| Formula | Symmetry | Case | Theory | Mean Cs–neighbor distance (9 nearest neighbors) [angstrom] | Mean K–neighbor distance (9 nearest neighbors) [angstrom] |
|---|---|---|---|---|---|
| PtKCsC2 | P2/c, monoclinic | (2+2) SL | DFT-r2SCAN | 3.518 | 3.303 |